Computed values

| formula | space group | functional | result |
|---|---|---|---|
| Y6Zn5Sn | No. 65 | r2SCAN meta-GGA | plasma frequency 2.66 eV; rms Fermi velocity 2.73 ×10⁵ m/s; resistivity times mean free path 21.9 ×10⁻¹⁶ Ω m²; lowest plasma frequency 2.16 eV; highest plasma frequency 3.01 eV; resistivity times mean free path along best axis 17.5 ×10⁻¹⁶ Ω m² |
| Ba3Cu4Al4 | No. 217 | r2SCAN meta-GGA | plasma frequency 2.45 eV; rms Fermi velocity 2.02 ×10⁵ m/s; resistivity times mean free path 20.0 ×10⁻¹⁶ Ω m² |
| Ca2Ir2Zn3Ga | No. 8 | r2SCAN meta-GGA | plasma frequency 3.68 eV; rms Fermi velocity 5.39 ×10⁵ m/s; resistivity times mean free path 21.7 ×10⁻¹⁶ Ω m²; lowest plasma frequency 2.30 eV; highest plasma frequency 4.29 eV; resistivity times mean free path along best axis 17.1 ×10⁻¹⁶ Ω m² |
| Y5ZrIr6 | No. 71 | r2SCAN meta-GGA | plasma frequency 4.56 eV; rms Fermi velocity 6.44 ×10⁵ m/s; resistivity times mean free path 16.7 ×10⁻¹⁶ Ω m²; lowest plasma frequency 3.55 eV; highest plasma frequency 6.05 eV; resistivity times mean free path along best axis 10.5 ×10⁻¹⁶ Ω m² |
| Mn2Fe21B6 | No. 225 | r2SCAN meta-GGA | plasma frequency 3.03 eV; rms Fermi velocity 2.22 ×10⁵ m/s; resistivity times mean free path 16.1 ×10⁻¹⁶ Ω m²; spin polarisation of current 75 % |
| Y5Sn3 | No. 140 | r2SCAN meta-GGA | plasma frequency 1.93 eV; rms Fermi velocity 2.81 ×10⁵ m/s; resistivity times mean free path 44.2 ×10⁻¹⁶ Ω m²; lowest plasma frequency 1.22 eV; highest plasma frequency 2.86 eV; resistivity times mean free path along best axis 23.4 ×10⁻¹⁶ Ω m² |
| B2 TiPt | No. 221 | r2SCAN meta-GGA | plasma frequency 6.24 eV; rms Fermi velocity 4.41 ×10⁵ m/s; resistivity times mean free path 5.80 ×10⁻¹⁶ Ω m² |
| Sb2TeSe5 | Cmcm | r2SCAN+rVV10 | plasma frequency 1.82 eV; rms Fermi velocity 4.89 ×10⁵ m/s; resistivity times mean free path 85.3 ×10⁻¹⁶ Ω m²; lowest plasma frequency 0.43 eV; highest plasma frequency 3.03 eV; resistivity times mean free path along best axis 32.9 ×10⁻¹⁶ Ω m² |
| Ti4AlCN2 | No. 194 | r2SCAN meta-GGA | plasma frequency 2.09 eV; rms Fermi velocity 2.13 ×10⁵ m/s; resistivity times mean free path 25.8 ×10⁻¹⁶ Ω m²; lowest plasma frequency 1.73 eV; highest plasma frequency 2.26 eV; resistivity times mean free path along best axis 22.3 ×10⁻¹⁶ Ω m² |
| Sr2RhO4 | I41/acd | r2SCAN meta-GGA | plasma frequency 2.01 eV; rms Fermi velocity 2.37 ×10⁵ m/s; resistivity times mean free path 31.5 ×10⁻¹⁶ Ω m²; lowest plasma frequency 0.21 eV; highest plasma frequency 2.46 eV; resistivity times mean free path along best axis 21.1 ×10⁻¹⁶ Ω m² |
| EuCuBi | No. 194 | r2SCAN+rVV10 | plasma frequency 1.54 eV; rms Fermi velocity 3.90 ×10⁵ m/s; resistivity times mean free path 91.3 ×10⁻¹⁶ Ω m²; lowest plasma frequency 0.81 eV; highest plasma frequency 1.79 eV; resistivity times mean free path along best axis 70.6 ×10⁻¹⁶ Ω m² |
| K3Tl2PaSe6 | No. 12 | r2SCAN+rVV10 | plasma frequency 1.30 eV; rms Fermi velocity 2.93 ×10⁵ m/s; resistivity times mean free path 89.1 ×10⁻¹⁶ Ω m²; lowest plasma frequency 0.17 eV; highest plasma frequency 1.67 eV; resistivity times mean free path along best axis 55.6 ×10⁻¹⁶ Ω m² |
| YCm4N5 | I4/m | r2SCAN meta-GGA | plasma frequency 1.71 eV; rms Fermi velocity 4.73 ×10⁵ m/s; resistivity times mean free path 85.0 ×10⁻¹⁶ Ω m²; lowest plasma frequency 1.67 eV; highest plasma frequency 1.73 eV; resistivity times mean free path along best axis 83.3 ×10⁻¹⁶ Ω m² |
| MgPd8Al2 | No. 71 | r2SCAN meta-GGA | plasma frequency 4.03 eV; rms Fermi velocity 5.64 ×10⁵ m/s; resistivity times mean free path 18.9 ×10⁻¹⁶ Ω m²; lowest plasma frequency 3.53 eV; highest plasma frequency 4.39 eV; resistivity times mean free path along best axis 16.1 ×10⁻¹⁶ Ω m² |
| BaRhIrGa2 | No. 129 | r2SCAN meta-GGA | plasma frequency 3.46 eV; rms Fermi velocity 4.69 ×10⁵ m/s; resistivity times mean free path 20.2 ×10⁻¹⁶ Ω m²; lowest plasma frequency 2.57 eV; highest plasma frequency 3.83 eV; resistivity times mean free path along best axis 16.3 ×10⁻¹⁶ Ω m² |
| La2Ni4AuSn3 | No. 115 | r2SCAN meta-GGA | plasma frequency 3.80 eV; rms Fermi velocity 3.81 ×10⁵ m/s; resistivity times mean free path 14.1 ×10⁻¹⁶ Ω m²; lowest plasma frequency 2.60 eV; highest plasma frequency 4.27 eV; resistivity times mean free path along best axis 11.2 ×10⁻¹⁶ Ω m² |